Q: What does TPSSh give for SnTiS2Se2 [#156] (under 8 GPa pressure) (remark: doubtful: the gap is so narrow that the bands may be crossed or inverted)?
A: The calculated smallest direct gap is 0.398 eV.

Q: What does DFT (LDA) give for La2Cl3I3 [P-6]?
A: The calculated smallest direct gap is 2.633 eV.